First-principles data

Crystal  Space group  Method  DOS within ~0.2 eV of EF [states/eV per atom]  Mean Fermi velocity ⟨vF⟩ [10⁵ m/s]
ZrSe  P63/mmc, no. 194  DFT (PBEsol)  0.340  4.364